Computed values

| Compound | Space group | Case | Functional | Remark | Result |
|---|---|---|---|---|---|
| ionizing collision of an electron with a free BCl(AsH3) molecule producing B(AsH3) + Cl⁺ + 2e | - | - | CCSD(T)//ωB97X-D3(BJ) | not checked against measurements; the neutral has a lower form | thermodynamic threshold energy at 0 K 17.93 eV |
| CuAl2 | I4/mcm | Co on Cu's site | r2SCAN meta-GGA | not checked against measurements | dissolution energy of Co with elemental bulk Co and Cu as reference states -0.53 eV |
| ruthenium aluminide (RuAl) | Pm-3m | pure shear stress on the (123) plane in the [-1-11] direction | r2SCAN meta-GGA | past the first instability in r2SCAN | strain energy at 21% shear strain 166.3 meV per atom; strain energy at 24.5% shear strain 217.8 meV per atom; strain energy at 26.2% shear strain 243.3 meV per atom; strain energy at 28% shear strain 266.9 meV per atom |
| a-Al2O3 (7.2 OH/nm²) | - | intact adsorbed SiH2, adsorbate coverage of 0.90 per nm² | r²SCAN on r²SCAN+rVV10 geometries | one small patch, and a learned potential made the glass; the surface is metastable, as it has a lower form; at best metastable, as a reacted form is lower; a bond of the surface opens | vacuum level (VL) shift due to the adsorbate, referenced to the adsorbate-free surface -0.04 eV |
| amorphous Si3N4 with surface densities of 4.3 NH2 and 4.3 NH per nm² | - | reaction N-H* + Ru(EtCp)(NC4H4) → N-Ru(EtCp)* + pyrrole (Ru(EtCp)(NC4H4) = (ethylcyclopentadienyl)(pyrrolyl)ruthenium), 1.16 nm² periodic slab model | ωB97M-V//r²SCAN+rVV10 | r2SCAN+rVV10 missed its lab check on barriers; its edge-sharing tetrahedra may be unusually reactive; one patch of a glass that a learned potential made; the slab has a lower form | ΔE‡ (from the adsorbed state) 1.55 eV; ΔETS (vs. separated reactants) 0.49 eV |
| free pair of neutral vanadium and thallium atoms | - | lowest-energy state found, classical scattering from the repulsive branch, Tl incident on V at rest, as a function of laboratory energy | scalar-relativistic r²SCAN | not checked against measurements | stopping cross section due to elastic nuclear collisions at 501 eV 769 eV Å²; stopping cross section due to elastic nuclear collisions at 1504 eV 1420 eV Å²; stopping cross section due to elastic nuclear collisions at 5012 eV 2590 eV Å²; stopping cross section due to elastic nuclear collisions at 15036 eV 4200 eV Å² |
| Ru(0001)-(2×2) with 0.25 ML of O in hcp sites | - | F atom (bonded to W; one of 4 alike) of intact adsorbed WF6, adsorbate coverage of 0.99 per nm² | PBEsol ΔSCF on r²SCAN+rVV10 geometries | not checked against measurements; partly dissociated, with a bond stretched by over 18%; a bond of the surface opens | F 1s core-electron binding energy shift (ΔCEBE) relative to F bound to W in an isolated WF6 molecule once the adsorbate-free substrate's work function is added -4.43 eV |
| wurtzite Al0.75Sc0.25N doped with Hf (6.25% of cation sites), charge-compensated by cation vacancies (2.08% of cation sites) | - | (0001) film, biaxial strain ε = +1%, one Al32Sc12Hf3N48 quasirandom cell, no domain walls | DFT-LDA | not checked against measurements | elastic tensor component C11 296 GPa; elastic tensor component C12 155 GPa; elastic tensor component C13 135 GPa; elastic tensor component C33 173 GPa; elastic tensor component C44 113 GPa |
| Ru_i in amorphous HfAl2O5 | - | charge state -1, EF at midgap, averaged over the lowest-energy site of each cell | HSE06 on r²SCAN geometries | not checked against measurements; a learned potential made the glass; the glass settled further in some cells | solution energy with a gas-phase Ru atom as reference -0.62 eV |
| gaseous SiCl2(OH)⁺ | - | singlet, cation of: dichloro(hydroxo)silicon | ωB97X-D3(BJ) | - | Si–Cl distance (center to ligand) 1.938 angstrom; d(Si–O) 1.566 angstrom; bond angle ∠(Cl–Si–Cl) 121 °; smallest Cl–Si–O valence angle 117 °; widest Cl–Si–O angle 122 ° |
| one Sn atom filling a single Si vacancy 3.0 Å beneath the Co/Si-terminated (100) facet of CoSi | - | - | rev-vdW-DF2 | this method missed its lab check on pure metals; the clean slab may be magnetic | E_sub (Sn replacing Si, solid α-Sn and solid Si references) 2.31 eV |
| phosphorus-doped oxide (PSG) with 1 P per 8 Si (Si32P4O74 cell) | - | reaction Si-O + HCl → Si-Cl + H-O of one molecule with one Si-O bond, for one 1.63 Å Si–O bond chosen for its low-energy transition state, attacked Si coordinated by 4 O, leaving O by 2 Si, Si–O–Si angle 137° | PBE0-D3(BJ) on r²SCAN+rVV10 geometries | the glass is a bond-switching model; the highest of 2 saddles | theoretical HOMO–LUMO gap of the transition-state cell at Γ 7.74 eV |
| an isolated pair of neutral S and Sc atoms | - | lowest electronic state found | scalar-relativistic r²SCAN | - | E_HOMO at R = 1.6 Å -3.73 eV; E_HOMO at R = 1.8 Å -4.01 eV; E_HOMO at R = 2 Å -4.31 eV |
| atomic Rh adsorbed on Rh(111) precovered with 9.9 AlCl per nm² | - | periodic surface cell of 1.01 square nanometres | rev-vdW-DF2 | - | d_min(Rh_ads-Rh_surf) 2.60 angstrom |
| gas-phase dissociation MoCl2(NCMe)2⁻ → MoCl(NCMe)2⁻ (rearranged) + Cl | - | NCMe: acetonitrile | ωB97M-V//ωB97X-D3(BJ) | not checked against measurements; far from the other functionals; a ground state's spin is unsure; spin-contaminated; the ion is at best metastable | E_diss at 0 K 2.90 eV |
| substitutional chlorine impurity (Cl_O) in amorphous In-Ga-Zn-O of composition In:Ga:Zn = 4:1:1 | - | O site with Zn–O = 1.96 Å and In–O = 2.09, 2.14, 2.20 Å before defect formation, EF = E_CBM, chemical potentials from ½Cl2 and ½O2 | HSE06 hybrid DFT | a learned potential made the glass; not checked against measurements; one site in one model; the ion has left its site, so it's more like an interstitial near a neutral vacancy; includes a lasting rearrangement of the glass | formation energy of the defect in the -1 charge state 3.68 eV |
| O-site F dopant in a-InGaZnO4 | - | on a threefold-coordinated O site with Ga (1.83, 1.85 Å) and Zn (1.96 Å) neighbors in the pristine host | HSE06 (relaxed in HSE06) | a learned potential made the glass; not checked against measurements; one site in one model | V_O filling energy per ½F2 (charge 0 vacant, +1 occupied, εF at the CBM, negative if energy is released) -4.08 eV; V_O filling energy per ½F2 (charge +2 vacant, +1 occupied, εF at the CBM, negative if energy is released) -4.16 eV |
| diamond cubic silicon | Fd-3m | Mg on a lattice site, ground-state structure at each charge state q | DD-r²SCAN | the spin is unsure | isotropic elastic dipole in charge state +1 with the Fermi level at the VBM (positive for lattice expansion) 7.7 eV |
| (Y,Ti):HfO2, tetragonal P42/nmc, 12.5% Y plus 6.25% Ti cation-site substitution with compensating vacancies on 3.12% of O sites | - | fully relaxed Hf26Y4Ti2O62 supercell, one special quasi-random structure | DFT (PBEsol) | not checked against measurements; the tetragonal cell is distorted, and is tetragonal only on average | pseudocubic lattice parameter, shortest axis 5.070 angstrom; intermediate pseudocubic lattice constant 5.104 angstrom; longest cell edge in the pseudocubic setting 5.112 angstrom |
| Mo/N-terminated β-Mo2N(001) with adsorbed MoOCl3 | - | - | rev-vdW-DF2 | this method missed its lab check | adsorption energy, with more negative values meaning stronger binding -5.67 eV; formation energy relative to Mo(s), HCl(g), H2O(g) and H2(g) -6.10 eV |
| one Cu atom filling a single Rh vacancy 4.3 Å beneath the Al/Rh-terminated (110) facet of RhAl | - | - | BEEF-vdW on rescaled rev-vdW-DF2 geometries | the same calculation in rev-vdW-DF2 missed its lab check on pure metals | E_sub (Cu replacing Rh, solid Cu and Rh as references) 2.02 eV |
| gaseous CoBr3 | - | - | PBE0-D3(BJ) | - | total dipole moment 0.00 D; E(HOMO) -8.37 eV; theoretical ε_LUMO − ε_HOMO 3.42 eV; zero-point energy (ZPE) 7.1 kJ/mol; S⦵(298 K) 369 J/(mol K); harmonic vibrational frequency of the most intense IR band 362 cm⁻¹ |
| amorphous In-Ga-Zn oxide (In:Ga:Zn = 2:1:1) | - | O atom (bonded to 1 In, 1 Ga and 1 Zn; to 2 In, 1 Ga and 1 Zn without the defect; 2.46 Å from the defect) at an O vacancy holding one H (charge +1; as H on metal; the missing O was bonded to 1 In, 1 Ga and 1 Zn; nearest metals Ga at 1.7 Å, Zn at 2.1 Å, In at 2.1 Å, In at 3.6 Å and In at 3.8 Å) | r2SCAN meta-GGA | not checked against measurements; a learned potential made the glass; without the cell's charged background, about 0.2 eV higher per unit of positive charge; with the core hole its sign may differ | initial-state O 1s core-level shift (CLS) from the mean O binding energy in the defect-free film 0.24 eV; initial-state O 1s core-level binding energy shift relative to the same atom in the defect-free structure 0.53 eV |
| monoclinic HfO2 | P21/c | interstitial B | HSE06 hybrid DFT | a lower state may be missing; the host's gap may be too narrow; this method missed its lab check | trap level Et − Ev (3+/+) 3.88 eV; trap depth Ec − Et (3+/+) 1.81 eV; trap level Et − Ev (+/−) 4.87 eV; trap depth Ec − Et (+/−) 0.82 eV |
| B4NiSc | Pbam | at the r2SCAN equilibrium geometry, lattice constants ordered c < a < b | r2SCAN meta-GGA | - | Sharvin conductance per unit area through the (111) plane 0.538 ×10¹⁵ S/m² |
| SrTiO3 perovskite with 2 Al on Ti sites and 1 oxygen vacancy per 8 f.u. | - | lowest arrangement found, stress-free, space group Amm2, pseudocubic axes a ≤ b ≤ c, single domain at 0 K and fixed strain | DFT (PBEsol) | the same calculation in r2SCAN+rVV10 missed its lab check; a very soft mode makes the permittivity uncertain along one axis; functionals disagree over twofold along one direction; the cell is polar, so this may be a frozen ferroelectric's response; omits the quantum motion that keeps real SrTiO3 non-polar | average total (electronic + ionic) dielectric constant 1070; εs along a 101; static permittivity εb 101; c-axis static κ 3000 |
| ordered Hf0.5Zr0.5O2 | Pc | La on the Zr site, polar orthorhombic phase, Hf and Zr in alternate (001) planes, charge +1, spin 1, about C1 symmetry, nucleus: Hf with 7 O at 2.02 to 2.27 Å, 7.73 Å from the atom with the most spin | PBEsol on HSE06 geometries | a lower, rearranged state exists; the defect's images may have set the spin's place; the isotropic part lacks core polarization | A_iso(¹⁷⁷Hf) 4.41 MHz; b(¹⁷⁷Hf) in A∥ = a + 2b 2.60 MHz |
| F on S's site beside a vacancy of S in the same plane in free-standing monolayer 2H-MoS2 | - | - | rev-vdW-DF2 | such values missed their lab check | trap level Et − Ev (+/0) 0.64 eV; trap depth Ec − Et (+/0) 1.08 eV; vacuum-aligned ε(+1/0) -5.52 eV; trap level Et − Ev (0/−) 1.69 eV; trap depth Ec − Et (0/−) 0.04 eV; vacuum-aligned ε(0/-1) -4.47 eV |
| interstitial C at the coincidence interface of Pnma NiSi(010) with two sheets of graphene | - | interfacial area of 1.13 nm² per solute, 4:21 surface-cell matching, rotated 12.6°, strains of 2.4% and 1% applied to the graphene | rev-vdW-DF2 | not checked against measurements; an idealized interface, with no sites tried inside the graphene | segregation energy at the most stable site, relative to an interstitial site in bulk NiSi (negative = favourable) -2.31 eV |
| a-Al2O3/a-InGa3Zn2O8 interface with a nearby oxygen vacancy | - | z = 4.2 Å into a-Al2O3 (z = 0 at interface 1), bonding neighbors: 4 Al | HSE06 hybrid DFT | one site in one model; one charge is only metastable; a lower structure may be missing; this method missed its lab check; includes rebonding | mass-weighted structural difference between the equilibrium geometries in charge states +2 and 0 14.5 amu^½ Å |
| gas-phase reaction GaBr3 + H2O → GaBr2(OH) + HBr | - | - | CCSD(T)//ωB97M-V | not checked against measurements; the saddle lies below the separated products; the barrier from the reactants' complex may be much higher | enthalpy of activation at 298 K (one step, relative to separated reactants) 40.4 kJ/mol |
| a-InGaZnO (In:Ga:Zn = 3:1:2) | - | Ga atom (bonded to 5 O; to 4 O without the defect; 2.45 Å from the defect) at an O vacancy holding two H (charge +2; as one H on metal and a hydroxyl; the missing O was bonded to 2 In and 1 Ga; nearest metals In at 2.1 Å, In at 2.4 Å, Ga at 2.4 Å, Ga at 3.2 Å and Zn at 3.5 Å) | r2SCAN meta-GGA | such values missed their lab check; a learned potential made the glass | NQCC C_Q for Ga-71 -18.3 MHz; EFG tensor asymmetry 0.59 |